Computed values

Compound & Case & Theory & Remark & Quadrupole coupling C_Q of ⁷¹Ga [MHz] & Field-gradient asymmetry η \\
\hline
amorphous Ga-Zn oxide (Ga:Zn = 5:1) & Ga atom (bonded to 5 O; 3.93 Å from the defect) at interstitial H (charge +1; as a hydroxyl; nearest metals Ga at 2.5 Å, Ga at 2.5 Å, Ga at 2.8 Å, Zn at 3.1 Å and Zn at 3.3 Å) & r²SCAN & such values missed their lab check; a learned potential made the glass & 20.0 & 0.61 \\